- RuAl (Pm-3m), V migration by the vacancy mechanism, on Al's site, paired with a vacancy of Al: optB86b-vdW on r2SCAN geometries (remark: not checked against measurements; a lower, disordered structure isn't counted; the vacancy wasn't relaxed in its final electronic state; in the lowest pair an atom of Ru has filled the Al vacancy and left its own site empty) solute-vacancy binding energy (positive if they attract) -0.05 eV
- tungsten carbide (P-6m2, No. 187), Rh diffusing by the vacancy mechanism, substituting for W, as a complex with a vacant W site: RPBE on r2SCAN geometries (remark: not checked against measurements) solute-vacancy binding energy (positive if they attract) 0.62 eV
- ScAl (Pm-3m, No. 221), Hf diffusing by the vacancy mechanism, substituting for Sc, as a complex with a vacant Sc site: PBEsol on r2SCAN geometries (remark: not checked against measurements) solute-vacancy binding energy (positive if they attract) 0.05 eV
- palladium silicide (P-62m, No. 189), Zn diffusing by the vacancy mechanism, substituting for Pd, as a complex with a vacant Pd site: optB86b-vdW on r2SCAN geometries (remark: not checked against measurements) solute-vacancy binding energy (positive if they attract) 0.12 eV
- ZrC (Fm-3m), Au migration by the vacancy mechanism, on Zr's site, paired with a vacancy of Zr: optB86b-vdW on r2SCAN geometries (remark: not checked against measurements) solute-vacancy binding energy (positive if they attract) 3.44 eV
- zirconium disilicide (Cmcm, No. 63), Ta diffusing by the vacancy mechanism, substitutional on the Zr site, bound to V_Zr, lattice parameters c < a < b: optB86b-vdW on r2SCAN geometries (remark: not checked against measurements) solute-vacancy binding energy (positive if they attract) 0.27 eV
- hafnium carbide (Fm-3m, No. 225), Sn diffusing by the vacancy mechanism, substituting for C, as a complex with a vacant C site: PBEsol on r2SCAN geometries (remark: not checked against measurements) solute-vacancy binding energy (positive if they attract) 0.18 eV
- titanium carbide (Fm-3m, No. 225), Sb diffusing by the vacancy mechanism, substituting for C, as a complex with a vacant C site: optB86b-vdW on r2SCAN geometries (remark: not checked against measurements) solute-vacancy binding energy (positive if they attract) 0.18 eV